DFT results

- Ar–Os pair (neutral atoms, isolated), b = 0 trajectory on the lowest electronic state found, as a function of relative translational energy: scalar-relativistic CCSD(T) (remark: not checked against measurements) classical turning point at 300 eV 0.840 Å, classical turning point at 1000 eV 0.605 Å
- S–In pair (neutral atoms, isolated), b = 0 trajectory on the lowest electronic state found, as a function of relative translational energy: scalar-relativistic r²SCAN (remark: not checked against measurements) classical turning point at 1 eV 1.751 Å, classical turning point at 3 eV 1.683 Å, classical turning point at 10 eV 1.532 Å, classical turning point at 30 eV 1.317 Å, classical turning point at 100 eV 1.037 Å, classical turning point at 300 eV 0.803 Å
- an isolated pair of neutral Fe and Pb atoms, lowest electronic state found, head-on collision, by centre-of-mass energy: scalar-relativistic r²SCAN (remark: not checked against measurements; lacks spin-orbit coupling, which matters here) classical turning point at 1 eV 1.955 Å, classical turning point at 3 eV 1.857 Å, classical turning point at 10 eV 1.660 Å, classical turning point at 30 eV 1.429 Å, classical turning point at 100 eV 1.150 Å
- O–Pd pair (neutral atoms, isolated), b = 0 trajectory on the lowest electronic state found, as a function of relative translational energy: scalar-relativistic PBE0 (remark: not checked against measurements) classical turning point at 1000 eV 0.4506 Å, classical turning point at 3000 eV 0.2929 Å
- Ar–Pt pair (neutral atoms, isolated), b = 0 trajectory on the lowest electronic state found, as a function of relative translational energy: scalar-relativistic Hartree-Fock (remark: not checked against measurements; lacks spin-orbit coupling, which matters here) classical turning point at 1 eV 2.340 Å, classical turning point at 3 eV 1.954 Å, classical turning point at 10 eV 1.632 Å, classical turning point at 30 eV 1.371 Å, classical turning point at 100 eV 1.085 Å
- As–Tl pair (neutral atoms, isolated), b = 0 trajectory on the lowest electronic state found, as a function of relative translational energy: scalar-relativistic Hartree-Fock (remark: not checked against measurements; lacks spin-orbit coupling, which matters here) classical turning point at 1 eV 2.216 Å, classical turning point at 3 eV 2.017 Å, classical turning point at 10 eV 1.740 Å, classical turning point at 30 eV 1.463 Å, classical turning point at 100 eV 1.179 Å
- Re–Pb pair (neutral atoms, isolated), b = 0 trajectory on the lowest electronic state found, as a function of relative translational energy: scalar-relativistic LDA (remark: not checked against measurements; lacks spin-orbit coupling, which matters here) classical turning point at 1 eV 2.004 Å, classical turning point at 3 eV 1.931 Å, classical turning point at 10 eV 1.777 Å, classical turning point at 30 eV 1.565 Å, classical turning point at 100 eV 1.287 Å
- Cu–Kr pair (neutral atoms, isolated), b = 0 trajectory on the lowest electronic state found, as a function of relative translational energy: scalar-relativistic ωB97M-V (remark: not checked against measurements) classical turning point at 1000 eV 0.588 Å, classical turning point at 3000 eV 0.4089 Å
- H–Au pair (neutral atoms, isolated), b = 0 trajectory on the lowest electronic state found, as a function of relative translational energy: scalar-relativistic ωB97M-V (remark: not checked against measurements) classical turning point at 1000 eV 0.2261 Å, classical turning point at 3000 eV 0.1319 Å
- Ca–Hf pair (neutral atoms, isolated), b = 0 trajectory on the lowest electronic state found, as a function of relative translational energy: scalar-relativistic ωB97M-V (remark: not checked against measurements; lacks spin-orbit coupling, which matters here) classical turning point at 1 eV 2.419 Å, classical turning point at 3 eV 2.028 Å, classical turning point at 10 eV 1.678 Å, classical turning point at 30 eV 1.386 Å, classical turning point at 100 eV 1.083 Å
- Ta–Au pair (neutral atoms, isolated), b = 0 trajectory on the lowest electronic state found, as a function of relative translational energy: scalar-relativistic Hartree-Fock (remark: not checked against measurements; lacks spin-orbit coupling, which matters here) classical turning point at 1 eV 2.128 Å, classical turning point at 3 eV 2.005 Å, classical turning point at 10 eV 1.775 Å, classical turning point at 30 eV 1.516 Å, classical turning point at 100 eV 1.241 Å, classical turning point at 300 eV 1.005 Å
- an isolated pair of neutral Xe and Tl atoms, lowest electronic state found, head-on collision, by centre-of-mass energy: scalar-relativistic Hartree-Fock (remark: not checked against measurements) classical turning point at 300 eV 1.061 Å, classical turning point at 1000 eV 0.792 Å, classical turning point at 3000 eV 0.579 Å
- Ag–Tl pair (neutral atoms, isolated), b = 0 trajectory on the lowest electronic state found, as a function of relative translational energy: scalar-relativistic ωB97M-V (remark: not checked against measurements; lacks spin-orbit coupling, which matters here) classical turning point at 1 eV 2.110 Å, classical turning point at 3 eV 1.995 Å, classical turning point at 10 eV 1.791 Å, classical turning point at 30 eV 1.558 Å, classical turning point at 100 eV 1.276 Å
- C–Cu pair (neutral atoms, isolated), b = 0 trajectory on the lowest electronic state found, as a function of relative translational energy: scalar-relativistic CCSD(T) (remark: not checked against measurements) classical turning point at 1 eV 1.351 Å, classical turning point at 3 eV 1.273 Å, classical turning point at 10 eV 1.120 Å, classical turning point at 30 eV 0.925 Å, classical turning point at 100 eV 0.703 Å, classical turning point at 300 eV 0.528 Å
- an isolated pair of neutral Co and I atoms, lowest electronic state found, head-on collision, by centre-of-mass energy: scalar-relativistic PBE0 (remark: not checked against measurements) classical turning point at 1000 eV 0.623 Å, classical turning point at 3000 eV 0.4493 Å
- H–Na pair (neutral atoms, isolated), b = 0 trajectory on the lowest electronic state found, as a function of relative translational energy: scalar-relativistic PBE0 (remark: not checked against measurements) classical turning point at 1000 eV 0.0943 Å
- an isolated pair of neutral Cs and Pb atoms, lowest electronic state found, head-on collision, by centre-of-mass energy: scalar-relativistic Hartree-Fock (remark: not checked against measurements; lacks spin-orbit coupling, which matters here) classical turning point at 1 eV 2.719 Å, classical turning point at 3 eV 2.475 Å, classical turning point at 10 eV 2.073 Å, classical turning point at 30 eV 1.717 Å, classical turning point at 100 eV 1.355 Å
- H–Zr pair (neutral atoms, isolated), b = 0 trajectory on the lowest electronic state found, as a function of relative translational energy: scalar-relativistic Hartree-Fock (remark: not checked against measurements) classical turning point at 1 eV 1.327 Å, classical turning point at 3 eV 1.215 Å, classical turning point at 10 eV 0.995 Å, classical turning point at 30 eV 0.760 Å, classical turning point at 100 eV 0.523 Å, classical turning point at 300 eV 0.331 Å
- an isolated pair of neutral H and Ru atoms, lowest electronic state found, head-on collision, by centre-of-mass energy: scalar-relativistic r²SCAN (remark: not checked against measurements) classical turning point at 1 eV 1.109 Å, classical turning point at 3 eV 1.037 Å, classical turning point at 10 eV 0.892 Å, classical turning point at 30 eV 0.714 Å, classical turning point at 100 eV 0.513 Å, classical turning point at 300 eV 0.3424 Å
- Ne–Zn pair (neutral atoms, isolated), b = 0 trajectory on the lowest electronic state found, as a function of relative translational energy: scalar-relativistic Hartree-Fock (remark: not checked against measurements) classical turning point at 1000 eV 0.4179 Å, classical turning point at 3000 eV 0.2741 Å
- S–Sr pair (neutral atoms, isolated), b = 0 trajectory on the lowest electronic state found, as a function of relative translational energy: scalar-relativistic LDA (remark: not checked against measurements) classical turning point at 1 eV 1.806 Å, classical turning point at 3 eV 1.736 Å, classical turning point at 10 eV 1.574 Å, classical turning point at 30 eV 1.325 Å, classical turning point at 100 eV 1.043 Å, classical turning point at 300 eV 0.777 Å
- an isolated pair of neutral Kr and Mo atoms, lowest electronic state found, head-on collision, by centre-of-mass energy: scalar-relativistic PBE0 (remark: not checked against measurements) classical turning point at 1 eV 2.443 Å, classical turning point at 3 eV 2.115 Å, classical turning point at 10 eV 1.759 Å, classical turning point at 30 eV 1.469 Å, classical turning point at 100 eV 1.162 Å, classical turning point at 300 eV 0.900 Å
- an isolated pair of neutral Sc and Sr atoms, lowest electronic state found, head-on collision, by centre-of-mass energy: scalar-relativistic LDA (remark: not checked against measurements) classical turning point at 1000 eV 0.559 Å, classical turning point at 3000 eV 0.3851 Å
- isolated neutral Os–Os atom pair, b = 0 trajectory on the lowest electronic state found, as a function of relative translational energy: scalar-relativistic CCSD(T) (remark: not checked against measurements; lacks spin-orbit coupling, which matters here) classical turning point at 1 eV 1.749 Å, classical turning point at 3 eV 1.697 Å, classical turning point at 10 eV 1.587 Å, classical turning point at 30 eV 1.428 Å, classical turning point at 100 eV 1.211 Å